Calculated properties

Compound & Symmetry & Method & Calculated bandgap energy [eV] \\
\hline
K5AgS3 & P-62m & DFT (PBEsol) & 1.14 \\